Computed values

MnAl2 intermetallic (Cmmm, no. 65)
functional: r2SCAN
real part of the dielectric constant at a wavelength of 633 nm: 0.64
optical dielectric constant (imaginary part, 633 nm): 31

Cu2NiF9 (copper nickel fluoride) (C2, no. 5)
functional: r2SCAN+U
elastic stiffness C11: 115 GPa
elastic stiffness C12: 7.8 GPa
elastic stiffness C13: 64.0 GPa
elastic stiffness C22: 115 GPa
elastic stiffness C23: 67.5 GPa
elastic stiffness C33: 148 GPa

Sc5Fe2Au intermetallic (I4/mcm, no. 140)
functional: r2SCAN
average volume of scandium atoms by Bader partitioning: 13.2 Å3
average volume of iron atoms by Bader partitioning: 26.5 Å3
average volume of gold atoms by Bader partitioning: 39.7 Å3

W2RhIr9 intermetallic (P4/mmm, no. 123)
functional: r2SCAN
D(EF): 0.72 per eV per atom

FeGeAsO (P4/nmm, no. 129)
functional: r2SCAN+rVV10
orbital-resolved DOS at EF for Fe 3d (eV⁻¹ per Fe atom): 0.51
orbital-resolved DOS at EF for Ge 4s (eV⁻¹ per Ge atom): 0.10
orbital-resolved DOS at EF for Ge 4p (eV⁻¹ per Ge atom): 0.16
orbital-resolved DOS at EF for As 4s (eV⁻¹ per As atom): 0.022
orbital-resolved DOS at EF for As 4p (eV⁻¹ per As atom): 0.13
orbital-resolved DOS at EF for O 2p (eV⁻¹ per O atom): 0.036

PuRh2Si2 (I4/mmm)
functional: r2SCAN
L* (CIELAB colour): 77
a* (CIELAB colour): 1
b* coordinate in CIELAB colour space: 8
C*: 8

BaCu intermetallic (R-3m, no. 166)
functional: r2SCAN+rVV10
electric field gradient Vzz at Ba: -3.16 ×10²¹ V/m²
quadrupole asymmetry parameter for barium: 0.00
size of the Ba NMR quadrupolar coupling CQ: 18.0 MHz
highest NQR transition frequency for Ba: 9.00 MHz
electric field gradient Vzz at Cu: 5.39 ×10²¹ V/m²
quadrupole asymmetry parameter for copper: 0.00

ZrTiMoO6 (Pc)
functional: r2SCAN+U
electron effective mass for density of states calculations: 0.89 m0
effective DOS Nc (T = 300 K): 2.1e+19 cm^-3
CB1–CB2 separation within the CBM spin channel: 0.41 eV
absolute energy difference between the majority- and minority-spin conduction band edges: 0.72 eV
mh*: 2.4 m0
hole density-of-states effective mass: 1.7 m0

Sr2Au4InGe3 (strontium gold indium germanide) (P-4m2, no. 115)
functional: r2SCAN
average volume of strontium atoms by Bader partitioning: 19.1 Å3
average volume of gold atoms by Bader partitioning: 26.0 Å3
average volume of indium atoms by Bader partitioning: 21.0 Å3
average volume of germanium atoms by Bader partitioning: 19.8 Å3

15R-ZnS
functional: r2SCAN shifted to the HSE06 gap
refractive index extrapolated to infinite wavelength: 2.28
electronic contribution to the dielectric constant: 5.21
refractive index at a wavelength of 589 nm: 2.37
long-wavelength birefringence: 0.007
birefringence Δn at 589 nm: 0.008
νd: 20
lab value: ZnS (phase not stated): electronic permittivity = 5.1; ZnS (sphalerite, F-43m): refractive index = 2.368 (visible); ZnS (wurtzite, P63mc): size of the birefringence = 0.02

Ca2ZrPt7P3 (calcium zirconium platinum phosphide) (I-4m2, no. 119)
functional: r2SCAN
bare conduction-electron plasma energy Ep: 2.86 eV
smallest principal Drude plasma energy ħω_p: 2.06 eV
lowest plasmon energy: 14.54 eV
solar absorptance of an opaque sample: 47 %
luminous transmittance T_lum for a 10 nm thin film: 27 %
bandwidth of hyperbolic dispersion: 0.00 eV

NiGa2MoO6 (nickel gallium molybdenum oxide) (C2/c, no. 15)
functional: r2SCAN+U
electron effective mass for density of states calculations: 10 m0
effective DOS Nc (T = 300 K): 8.5e+20 cm^-3
CB1–CB2 separation within the CBM spin channel: 0.00 eV
mh*: 17 m0
hole density-of-states effective mass: 11 m0
hole effective density of states (Nv) at room temperature: 9.6e+20 cm^-3

RbMgCl3·6H2O (C2/c)
functional: r2SCAN shifted to the HSE06 gap
refractive index extrapolated to infinite wavelength: 1.50
electronic contribution to the dielectric constant: 2.24
refractive index at a wavelength of 589 nm: 1.51
long-wavelength birefringence: 0.024
birefringence Δn at 589 nm: 0.024
νd: 57

SrZr(AsO4)2 (C2/m, no. 12)
functional: r2SCAN shifted to the HSE06 gap
n (E ∥ b, λ = 589 nm): 1.74
n (λ = 589 nm, E at 14° to a): 1.76
index of refraction at 589 nm for light polarized 16° from the c-axis: 1.79

RbReF8 (rubidium rhenium fluoride) (P4/nmm, no. 129)
functional: r2SCAN
V/N: 14.2 Å^3/atom

CaNiGeSi (Cmcm, no. 63)
functional: r2SCAN
first-neighbor distance r(Ni–Si): 2.30 Å
first-neighbor distance r(Ni–Ge): 2.36 Å
first-neighbor distance r(Ca–Ge): 3.06 Å